Relaxed structures from a DFT study of Mg on Al's site next to Mg on Al's site in Al2O3 (C2/m)

They can include metastable forms and reference structures, such as a clean host or a free molecule. Learned potentials proposed many of the starting structures, and made any amorphous part.

A periodic cell (Al74Mg2O114, charge -1, net moment 1 μB), relaxed in DD-r2SCAN (33.2% exact exchange):
190
Lattice="1.3586 11.5454 -5.41 -10.3475 5.7727 -5.41 3.1359 7.2159 10.82" pbc="T T T"
Al -8.314 17.306 -9.213
O -7.925 11.541 -7.528
O -7.911 14.424 -7.523
O -7.918 17.308 -7.518
Al -5.198 12.98 -7.031
Al -5.158 15.88 -7.023
O -4.21 11.552 -6.757
O -4.304 14.408 -6.803
Al -8.258 10.104 -6.392
Al -8.25 12.983 -6.392
Al -8.237 15.869 -6.392
Al -2.418 11.446 -6.279
Mg -2.417 14.509 -6.329
O -6.43 10.105 -5.777
O -0.582 11.487 -5.795
O -6.441 12.975 -5.765
O -6.43 15.883 -5.764
O -6.437 18.77 -5.762
O -8.397 8.648 -5.061
O -8.399 11.557 -5.054
O -8.397 14.439 -5.05
O -2.638 16.019 -5.054
O -2.568 10.048 -5.021
O -2.562 12.841 -5.027
Al -6.598 5.777 -4.428
Al -6.601 8.663 -4.428
Al -0.716 10.077 -4.407
Al -6.598 11.552 -4.424
Al -0.742 12.992 -4.425
Al -6.576 14.437 -4.427
Al -6.593 17.326 -4.418
Al -6.601 20.209 -4.418
O -4.785 8.66 -4.104
O 1.11 10.085 -4.101
O -4.78 11.54 -4.098
O 1.11 12.969 -4.08
O -4.753 14.432 -4.101
O -4.796 17.345 -4.069
Al -3.854 7.217 -3.806
Al -3.86 10.097 -3.791
Al -3.825 12.982 -3.811
Al -3.839 15.903 -3.82
O -6.926 4.337 -3.315
O -6.923 7.224 -3.304
O -1.037 8.643 -3.288
O -6.922 10.109 -3.299
O -1.017 11.5 -3.298
O -6.906 12.997 -3.292
O -6.905 15.876 -3.291
O -6.93 18.772 -3.288
O -6.923 21.656 -3.285
O -1.135 14.298 -3.236
O -3.373 4.456 -2.175
O -3.474 7.264 -2.123
O -3.459 10.115 -2.108
O -3.48 12.98 -2.105
O -3.466 15.879 -2.112
O -3.465 18.774 -2.11
Al -0.644 2.875 -1.575
Al -0.676 5.784 -1.592
Al -6.523 7.227 -1.605
Al -0.654 8.657 -1.589
Al -6.537 10.112 -1.601
Al -0.643 11.544 -1.605
Al -6.513 12.995 -1.599
Al -0.659 14.416 -1.601
Al -6.508 15.879 -1.599
Al -0.648 17.34 -1.588
Al -6.514 18.765 -1.6
Al -6.516 21.648 -1.594
O 0.269 4.337 -1.319
O -5.602 5.789 -1.342
O 0.29 7.22 -1.323
O -5.606 8.678 -1.315
O 0.289 10.098 -1.311
O -5.601 11.547 -1.304
O 0.29 12.98 -1.286
O -5.588 14.436 -1.302
O 0.267 15.875 -1.316
O -5.588 17.324 -1.306
O -5.586 20.208 -1.313
Al -3.746 5.786 -0.98
Al -3.769 8.669 -0.979
Al -3.767 11.549 -0.982
Al 2.105 12.984 -0.983
Al -3.756 14.433 -0.997
Al -3.759 17.319 -1
Al -3.76 20.206 -0.994
O -1.883 2.728 -0.379
O -1.942 5.912 -0.397
O -1.937 8.706 -0.367
O -1.934 11.558 -0.37
O -1.941 14.432 -0.354
O -1.944 17.318 -0.354
O -7.805 10.115 -0.35
O -7.789 12.997 -0.347
O -3.936 7.288 0.354
O -3.926 10.132 0.362
O 1.946 11.548 0.367
O -3.917 12.989 0.366
O 1.936 14.441 0.371
O -3.916 15.872 0.363
O -3.925 18.752 0.358
O -3.911 21.638 0.352
Mg -2.106 4.337 1.012
Al -2.103 7.219 0.985
Al -2.092 10.113 0.969
Al -7.966 11.549 0.995
Al -2.098 12.991 0.98
Al -2.103 15.868 0.981
Al -2.127 18.743 0.972
O -0.254 7.231 1.323
O -6.141 8.67 1.325
O -0.262 10.113 1.314
O -6.142 11.555 1.329
O -0.273 12.992 1.32
O -6.123 14.428 1.322
O -0.277 15.872 1.321
O -6.13 17.306 1.318
O -0.297 18.74 1.308
O -6.114 20.199 1.31
O -0.175 4.328 1.358
Al 0.677 2.876 1.609
Al 0.673 5.779 1.609
Al -5.191 7.225 1.596
Al 0.669 8.669 1.594
Al -5.203 10.108 1.597
Al 0.663 11.553 1.595
Al -5.189 12.986 1.602
Al 0.658 14.431 1.603
Al -5.189 15.871 1.602
Al 0.655 17.308 1.623
Al -5.201 18.751 1.603
Al -5.177 21.634 1.605
O -2.406 8.699 2.099
O -2.404 11.551 2.109
O -2.415 14.43 2.115
O -2.42 17.308 2.115
O -2.435 20.182 2.086
O -2.454 5.924 2.188
O 1.018 20.067 3.193
O 1.075 2.874 3.313
O 1.073 5.788 3.313
O 1.076 8.669 3.288
O -4.798 10.102 3.289
O 1.062 11.548 3.289
O -4.779 12.981 3.29
O 1.05 14.421 3.299
O -4.79 15.878 3.293
O 1.028 17.287 3.321
Al -2.021 8.656 3.781
Al -2.013 11.537 3.803
Al -2.018 14.421 3.807
Al -2.018 17.31 3.805
O -1.066 7.242 4.137
O -1.079 10.094 4.1
O -6.927 11.536 4.09
O -1.081 12.98 4.086
O -6.902 14.414 4.076
O -1.092 15.865 4.099
Al 0.732 4.327 4.417
Al 0.756 7.221 4.41
Al 0.755 10.112 4.404
Al -5.104 11.543 4.417
Al 0.742 12.98 4.427
Al -5.1 14.43 4.419
Al 0.733 15.84 4.438
O -3.292 8.654 5.037
O -3.294 11.532 5.037
O 2.554 12.987 5.047
O -3.297 14.425 5.04
O 2.56 10.105 5.054
O 2.555 15.858 5.056
O 0.6 8.666 5.745
O 0.572 5.785 5.79
O 0.58 11.539 5.762
O -5.267 12.978 5.762
O 0.574 14.42 5.777
Al 2.41 8.663 6.401
Al -3.471 10.104 6.396
Al 2.39 11.54 6.413
Al 2.404 14.421 6.404
O -1.635 10.112 6.725
O -1.648 12.998 6.688
Al -0.75 8.648 6.83
Al -0.698 11.572 7.011
O 2.051 7.233 7.544
O 2.072 10.082 7.538
O 2.11 12.99 7.518
Al 2.498 7.21 9.233

A periodic cell (Al74Mg2O114, charge +1, net moment 3 μB), relaxed in HSEsol:
190
Lattice="1.3619 11.5756 -5.4215 -10.3569 5.7878 -5.4215 3.1357 7.2347 10.8429" pbc="T T T"
Al -8.333 14.462 -9.237
Al -8.323 17.351 -9.213
O -7.919 11.561 -7.541
O -7.917 14.454 -7.54
O -7.921 17.349 -7.507
Al -5.156 13.022 -7.022
Al -5.159 15.916 -7.028
O -4.232 11.568 -6.753
O -4.23 14.474 -6.753
Al -8.253 10.123 -6.408
Al -8.244 13.008 -6.414
Al -2.399 14.458 -6.421
Al -8.238 15.885 -6.4
O -6.44 10.121 -5.776
O -6.436 13.01 -5.772
O -6.426 15.908 -5.77
O -6.398 18.816 -5.77
O -8.415 8.69 -5.057
O -2.574 10.101 -5.076
O -8.423 11.562 -5.057
O -2.636 13.033 -5.119
O -8.407 14.46 -5.061
O -2.558 15.927 -5.046
Mg -0.724 12.962 -4.52
Al -6.61 5.792 -4.426
Al -6.598 8.682 -4.429
Al -0.746 10.114 -4.44
Al -6.603 11.567 -4.429
Al -6.598 14.458 -4.428
Al -6.576 17.346 -4.413
Al -6.556 20.255 -4.406
O -4.777 8.681 -4.097
O 1.093 10.122 -4.096
O -4.785 11.56 -4.089
O -4.783 14.468 -4.09
O -4.763 17.366 -4.089
O 1.143 13.034 -3.973
Al -3.834 7.238 -3.822
Al -3.83 10.124 -3.815
Al -3.849 13.011 -3.835
Al -3.848 15.911 -3.813
O -6.93 4.348 -3.303
O -6.942 7.243 -3.29
O -1.064 8.65 -3.315
O -6.941 10.121 -3.292
O -1.1 11.47 -3.251
O -6.936 13.013 -3.301
O -1.014 14.612 -3.35
O -6.924 15.909 -3.298
O -6.912 18.809 -3.301
O -6.916 21.698 -3.298
O -3.471 4.356 -2.127
O -3.441 7.242 -2.122
O -3.444 10.13 -2.111
O -3.416 13.041 -2.127
O -3.412 15.9 -2.116
O -3.415 18.802 -2.112
Al -0.649 5.776 -1.635
Al -6.491 7.239 -1.606
Al -0.653 8.639 -1.621
Al -6.489 10.132 -1.607
Al -0.712 11.447 -1.593
Al -6.526 13.025 -1.608
Al -6.528 15.916 -1.602
Al -0.718 17.444 -1.61
Al -6.513 18.81 -1.602
Al -6.512 21.699 -1.597
Mg -0.725 14.453 -1.488
O 0.281 4.339 -1.312
O -5.587 5.787 -1.311
O 0.29 7.208 -1.326
O -5.57 8.685 -1.31
O 0.292 10.068 -1.292
O -5.58 11.588 -1.324
O -5.594 14.471 -1.318
O -5.585 17.359 -1.327
O -5.572 20.252 -1.322
O 0.315 12.875 -1.161
O 0.301 16.036 -1.115
Al -3.769 5.798 -1.01
Al -3.748 8.686 -0.989
Al -3.767 11.578 -0.994
Al 2.202 12.998 -0.95
Al -3.789 14.465 -0.975
Al -3.773 17.365 -0.983
Al -3.75 20.259 -0.985
O -1.953 3.005 -0.434
O -1.933 5.82 -0.387
O -1.932 8.684 -0.366
O -7.761 10.131 -0.35
O -7.803 13.026 -0.365
O -1.966 17.357 -0.361
O -1.961 11.577 -0.35
O -2.077 14.467 -0.236
O -3.907 7.234 0.358
O -3.912 10.128 0.364
O 1.983 11.567 0.376
O -3.969 12.994 0.37
O 1.987 14.466 0.364
O -3.975 15.945 0.373
O -3.919 18.808 0.364
O -3.916 21.7 0.36
Al -2.084 4.418 0.857
Al -2.092 7.263 0.979
Al -2.102 10.136 0.99
Al -7.942 11.583 1.008
Al -2.175 13.039 0.988
Al -2.183 15.899 0.984
Al -2.107 18.815 0.994
O -0.231 13.022 1.123
O -0.233 15.912 1.112
O -0.269 7.236 1.311
O -6.11 8.678 1.332
O -0.271 10.128 1.307
O -6.136 11.562 1.328
O -6.156 14.47 1.32
O -6.156 17.379 1.317
O -0.276 18.817 1.29
O -6.134 20.253 1.313
O -0.294 4.321 1.365
Al 0.699 2.895 1.632
Al 0.656 5.788 1.607
Al -5.177 7.231 1.611
Al 0.666 8.679 1.597
Al -5.182 10.128 1.614
Al 0.683 11.551 1.582
Al -5.234 13.021 1.62
Al 0.706 14.466 1.572
Al -5.246 15.925 1.617
Al 0.672 17.394 1.573
Al -5.201 18.81 1.606
O -2.384 5.799 2.105
O -2.419 8.695 2.115
O -2.39 11.597 2.115
O -2.384 17.34 2.109
O -2.422 20.253 2.119
O -2.386 14.47 2.156
O 1.031 5.779 3.315
O 1.057 8.69 3.297
O -4.773 10.129 3.309
O 1.035 11.597 3.28
O -4.806 13.028 3.31
O 1.006 14.465 3.268
O -4.816 15.907 3.307
O 1.002 17.324 3.267
O 1.067 20.246 3.285
O 0.999 2.911 3.359
Al -2.03 8.711 3.817
Al -2.031 11.584 3.824
Al -2.025 17.359 3.821
Al -2.028 14.468 3.856
O -1.093 7.266 4.101
O -1.09 10.144 4.099
O -6.931 11.563 4.097
O -1.089 13.022 4.096
O -6.975 14.463 4.142
O -1.095 15.912 4.101
Al 0.738 7.254 4.433
Al 0.731 10.138 4.424
Al -5.118 11.574 4.439
Al 0.728 13.023 4.433
Al -5.137 14.465 4.447
Al 0.726 15.914 4.434
Al 0.73 18.801 4.422
Al 0.829 4.363 4.486
O 2.543 10.139 5.05
O 2.546 13.023 5.042
O 2.547 15.881 5.045
O 2.532 18.679 4.993
O -3.303 8.681 5.065
O -3.306 11.582 5.066
O -3.315 14.471 5.08
O 0.616 5.798 5.793
O 0.574 8.684 5.773
O 0.567 11.578 5.768
O -5.286 13.021 5.787
O 0.568 14.459 5.761
Al 2.382 8.683 6.406
Al -3.47 10.131 6.418
Al 2.382 11.576 6.398
Al 2.396 14.461 6.392
O -1.644 10.136 6.729
O -1.647 13.035 6.732
Al -0.71 8.693 7.017
Al -0.716 11.585 7.018
O 2.084 7.236 7.537
O 2.077 10.131 7.524
O 2.06 13.018 7.521
Al 2.473 7.213 9.238
Al 2.473 10.132 9.222

A periodic cell (Al74Mg2O114, net moment 2 μB), relaxed in HSEsol:
190
Lattice="1.3619 11.5756 -5.4215 -10.3569 5.7878 -5.4215 3.1357 7.2347 10.8429" pbc="T T T"
Al -8.316 17.351 -9.232
O -7.935 11.57 -7.543
O -7.919 14.46 -7.536
O -7.918 17.353 -7.531
Al -5.202 13.022 -7.04
Al -5.179 15.929 -7.038
O -4.211 11.589 -6.768
O -4.313 14.46 -6.799
Al -8.265 10.127 -6.408
Al -8.257 13.016 -6.408
Mg -2.423 14.53 -6.353
Al -8.249 15.911 -6.407
Al -2.409 11.487 -6.304
O -6.436 10.135 -5.783
O -0.573 11.516 -5.798
O -6.449 13.01 -5.772
O -6.447 15.92 -5.769
O -6.447 18.82 -5.769
O -8.41 8.677 -5.073
O -8.408 11.588 -5.07
O -8.42 14.463 -5.059
O -2.563 10.076 -5.039
O -2.559 12.878 -5.037
O -2.616 16.087 -5.029
Al -6.604 5.794 -4.436
Al -6.607 8.687 -4.435
Al -0.713 10.1 -4.424
Al -6.599 11.581 -4.434
Al -0.739 13.005 -4.435
Al -6.592 14.471 -4.435
Al -6.615 17.369 -4.429
Al -6.614 20.262 -4.427
O -4.787 8.685 -4.107
O 1.115 10.11 -4.11
O -4.782 11.572 -4.108
O 1.111 13.004 -4.089
O -4.761 14.466 -4.108
O -4.813 17.388 -4.078
Al -3.853 7.237 -3.81
Al -3.855 10.126 -3.805
Al -3.823 13.015 -3.818
Al -3.861 15.939 -3.825
O -6.942 4.351 -3.322
O -6.938 7.244 -3.311
O -1.045 8.662 -3.306
O -6.938 10.137 -3.307
O -1.023 11.525 -3.306
O -6.922 13.028 -3.299
O -1.13 14.342 -3.259
O -6.926 15.914 -3.301
O -6.949 18.82 -3.299
O -6.937 21.712 -3.295
O -3.369 4.468 -2.161
O -3.476 7.285 -2.114
O -3.455 10.147 -2.114
O -3.467 13.021 -2.108
O -3.428 15.937 -2.122
O -3.407 18.796 -2.133
Al -0.676 5.795 -1.603
Al -6.54 7.247 -1.61
Al -0.644 8.684 -1.615
Al -6.543 10.142 -1.606
Al -0.646 11.573 -1.61
Al -6.512 13.033 -1.603
Al -0.667 14.442 -1.613
Al -6.523 15.921 -1.606
Al -6.531 18.811 -1.608
Al -6.516 21.695 -1.602
Al -0.623 17.376 -1.455
O 0.261 4.343 -1.313
O -5.611 5.806 -1.331
O 0.283 7.238 -1.312
O -5.614 8.699 -1.311
O 0.288 10.125 -1.314
O -5.6 11.579 -1.307
O 0.288 13.012 -1.291
O -5.582 14.482 -1.315
O 0.272 15.907 -1.327
O -5.59 17.369 -1.321
O -5.575 20.247 -1.332
Al -3.76 5.805 -0.985
Al -3.787 8.71 -0.996
Al -3.768 11.587 -0.986
Al 2.105 13.015 -0.985
Al -3.752 14.474 -0.997
Al -3.774 17.361 -0.988
Al -3.751 20.256 -0.996
O -1.884 2.723 -0.391
O -1.941 5.931 -0.383
O -1.936 8.734 -0.382
O -1.937 11.588 -0.365
O -1.941 14.476 -0.351
O -7.81 10.142 -0.346
O -7.791 13.032 -0.345
O -1.957 17.361 -0.33
O -3.93 18.8 0.346
O -3.91 21.69 0.347
O -3.926 7.294 0.377
O -3.927 10.151 0.357
O 1.939 11.577 0.363
O -3.918 13.027 0.362
O 1.933 14.483 0.365
O -3.922 15.916 0.358
Mg -2.076 4.28 0.933
Al -2.09 7.323 0.883
Al -2.097 10.163 0.972
Al -7.97 11.577 0.997
Al -2.1 13.03 0.985
Al -2.112 15.906 1.005
Al -2.133 18.802 0.993
O -0.288 7.221 1.347
O -6.153 8.698 1.329
O -0.27 10.135 1.315
O -6.146 11.585 1.333
O -0.278 13.027 1.323
O -6.13 14.463 1.322
O -0.278 15.921 1.317
O -6.138 17.35 1.315
O -0.294 18.784 1.298
O -6.121 20.253 1.308
O -0.187 4.35 1.379
Al 0.679 2.881 1.617
Al 0.703 5.787 1.619
Al -5.224 7.248 1.594
Al 0.659 8.686 1.604
Al -5.205 10.137 1.602
Al 0.66 11.582 1.601
Al -5.19 13.021 1.609
Al 0.657 14.47 1.608
Al -5.197 15.911 1.607
Al 0.668 17.354 1.639
Al -5.209 18.799 1.604
Al -5.178 21.69 1.607
O -2.402 8.712 2.087
O -2.417 11.585 2.115
O -2.427 14.469 2.123
O -2.434 17.359 2.125
O -2.443 20.241 2.095
O -2.382 5.936 2.206
O 1.018 20.109 3.216
O 1.08 2.883 3.322
O 1.079 5.803 3.328
O 1.07 8.685 3.298
O -4.783 10.12 3.296
O 1.063 11.576 3.299
O -4.772 13.012 3.3
O 1.053 14.459 3.308
O -4.794 15.918 3.302
O 1.038 17.332 3.335
Al -2.032 8.69 3.783
Al -2.02 11.574 3.814
Al -2.024 14.462 3.821
Al -2.023 17.358 3.818
O -1.07 7.26 4.125
O -1.086 10.123 4.106
O -6.93 11.559 4.093
O -1.086 13.018 4.099
O -6.908 14.444 4.079
O -1.094 15.91 4.107
Al 0.746 4.332 4.432
Al 0.769 7.242 4.429
Al 0.748 10.138 4.418
Al -5.107 11.571 4.428
Al 0.737 13.015 4.437
Al -5.106 14.463 4.429
Al 0.734 15.881 4.45
O -3.293 8.668 5.052
O 2.558 10.128 5.065
O -3.297 11.562 5.058
O 2.554 13.018 5.06
O -3.303 14.468 5.059
O 2.563 15.893 5.065
O 0.567 5.801 5.792
O 0.593 8.683 5.753
O 0.577 11.568 5.773
O -5.274 13.013 5.77
O 0.573 14.456 5.788
Al 2.411 8.684 6.411
Al -3.472 10.137 6.412
Al 2.389 11.571 6.419
Al 2.405 14.457 6.409
O -1.635 10.137 6.749
O -1.652 13.032 6.714
Al -0.741 8.668 6.878
Al -0.697 11.602 7.035
O 2.064 10.107 7.544
O 2.103 13.023 7.53
O 2.044 7.249 7.555
Al 2.498 7.221 9.25
Al 2.497 10.105 9.248

A periodic cell (Al74Mg2O114, charge -1, net moment 1 μB), relaxed in HSEsol:
190
Lattice="1.3619 11.5756 -5.4215 -10.3569 5.7878 -5.4215 3.1357 7.2347 10.8429" pbc="T T T"
Al -8.319 17.351 -9.231
O -7.925 11.571 -7.541
O -7.911 14.462 -7.535
O -7.919 17.353 -7.531
Al -5.205 13.015 -7.047
Al -5.168 15.925 -7.04
O -4.216 11.583 -6.766
O -4.313 14.449 -6.812
Al -8.266 10.13 -6.405
Al -8.259 13.017 -6.404
Mg -2.42 14.536 -6.355
Al -8.245 15.91 -6.404
Al -2.412 11.49 -6.306
O -6.435 10.132 -5.786
O -0.576 11.515 -5.797
O -6.447 13.008 -5.773
O -6.436 15.925 -5.772
O -6.442 18.819 -5.771
O -8.405 8.67 -5.076
O -8.409 11.586 -5.068
O -8.405 14.475 -5.063
O -2.64 16.057 -5.072
O -2.567 10.076 -5.038
O -2.562 12.873 -5.036
Al -6.604 5.792 -4.439
Al -6.606 8.686 -4.439
Al -0.717 10.102 -4.418
Al -6.604 11.581 -4.434
Al -0.743 13.019 -4.433
Al -6.582 14.475 -4.436
Al -6.599 17.371 -4.428
Al -6.606 20.262 -4.429
O -4.788 8.684 -4.114
O 1.113 10.11 -4.108
O -4.785 11.571 -4.107
O 1.111 13.003 -4.088
O -4.758 14.469 -4.108
O -4.8 17.39 -4.077
Al -3.854 7.236 -3.813
Al -3.858 10.125 -3.801
Al -3.826 13.016 -3.817
Al -3.839 15.943 -3.829
O -6.938 4.349 -3.325
O -6.935 7.243 -3.314
O -1.043 8.665 -3.298
O -6.935 10.135 -3.31
O -1.022 11.527 -3.305
O -6.919 13.03 -3.302
O -6.919 15.917 -3.301
O -6.943 18.821 -3.298
O -6.935 21.713 -3.295
O -1.143 14.335 -3.248
O -3.366 4.467 -2.177
O -3.471 7.283 -2.125
O -3.456 10.142 -2.111
O -3.478 13.014 -2.106
O -3.463 15.92 -2.115
O -3.463 18.823 -2.112
Al -0.646 2.88 -1.585
Al -0.68 5.798 -1.598
Al -6.532 7.247 -1.611
Al -0.657 8.679 -1.594
Al -6.546 10.139 -1.607
Al -0.644 11.573 -1.608
Al -6.522 13.029 -1.604
Al -0.661 14.453 -1.608
Al -6.518 15.921 -1.605
Al -0.651 17.385 -1.595
Al -6.522 18.814 -1.606
Al -6.524 21.705 -1.6
O 0.268 4.347 -1.324
O -5.607 5.805 -1.348
O 0.29 7.238 -1.327
O -5.612 8.702 -1.319
O 0.289 10.123 -1.313
O -5.607 11.577 -1.307
O 0.29 13.014 -1.289
O -5.594 14.474 -1.305
O 0.267 15.916 -1.322
O -5.594 17.369 -1.309
O -5.592 20.262 -1.316
Al -3.751 5.801 -0.982
Al -3.773 8.692 -0.982
Al -3.771 11.579 -0.983
Al 2.108 13.018 -0.984
Al -3.76 14.472 -0.998
Al -3.762 17.365 -1.001
Al -3.763 20.259 -0.994
O -1.886 2.727 -0.381
O -1.945 5.927 -0.394
O -1.94 8.729 -0.363
O -1.936 11.588 -0.367
O -1.943 14.47 -0.353
O -1.944 17.363 -0.352
O -7.813 10.141 -0.347
O -7.797 13.03 -0.344
O -3.915 21.695 0.35
O -3.941 7.306 0.35
O -3.93 10.158 0.359
O 1.947 11.579 0.364
O -3.921 13.024 0.363
O 1.937 14.479 0.366
O -3.92 15.914 0.36
O -3.929 18.801 0.355
Mg -2.113 4.35 1.015
Al -2.106 7.24 0.987
Al -2.095 10.14 0.972
Al -7.974 11.577 0.994
Al -2.1 13.026 0.981
Al -2.104 15.911 0.981
Al -2.125 18.795 0.972
O -0.256 7.249 1.327
O -6.147 8.692 1.328
O -0.263 10.139 1.318
O -6.149 11.585 1.332
O -0.274 13.027 1.324
O -6.13 14.465 1.326
O -0.277 15.915 1.322
O -6.136 17.351 1.321
O -0.294 18.793 1.312
O -6.12 20.252 1.313
O -0.179 4.338 1.36
Al 0.679 2.883 1.613
Al 0.674 5.794 1.614
Al -5.194 7.243 1.602
Al 0.671 8.691 1.601
Al -5.207 10.134 1.602
Al 0.666 11.584 1.601
Al -5.193 13.02 1.607
Al 0.661 14.47 1.608
Al -5.193 15.913 1.607
Al 0.659 17.355 1.627
Al -5.204 18.8 1.608
Al -5.18 21.69 1.611
O -2.415 8.722 2.104
O -2.413 11.582 2.111
O -2.424 14.469 2.116
O -2.426 17.356 2.116
O -2.444 20.235 2.088
O -2.468 5.94 2.189
O 1.022 20.115 3.221
O 1.081 2.881 3.321
O 1.078 5.803 3.323
O 1.08 8.691 3.3
O -4.798 10.129 3.299
O 1.068 11.578 3.299
O -4.778 13.015 3.3
O 1.056 14.46 3.309
O -4.79 15.92 3.302
O 1.034 17.332 3.33
Al -2.025 8.679 3.791
Al -2.018 11.568 3.809
Al -2.024 14.458 3.813
Al -2.025 17.354 3.811
O -1.069 7.259 4.146
O -1.082 10.122 4.109
O -6.936 11.567 4.097
O -1.084 13.014 4.094
O -6.91 14.452 4.081
O -1.095 15.906 4.106
Al 0.73 4.338 4.426
Al 0.753 7.24 4.424
Al 0.752 10.137 4.417
Al -5.111 11.573 4.428
Al 0.741 13.015 4.437
Al -5.107 14.467 4.428
Al 0.732 15.884 4.449
O -3.297 8.677 5.052
O 2.561 10.131 5.068
O -3.298 11.563 5.052
O 2.556 13.021 5.061
O -3.301 14.464 5.053
O 2.557 15.899 5.07
O 0.571 5.799 5.797
O 0.597 8.689 5.758
O 0.58 11.571 5.77
O -5.275 13.013 5.77
O 0.573 14.457 5.786
Al 2.409 8.686 6.411
Al -3.472 10.13 6.408
Al 2.392 11.572 6.422
Al 2.405 14.459 6.416
O -1.635 10.137 6.743
O -1.652 13.032 6.702
Al -0.737 8.672 6.883
Al -0.698 11.603 7.027
O 2.067 10.109 7.548
O 2.105 13.024 7.53
O 2.047 7.251 7.556
Al 2.494 7.23 9.252
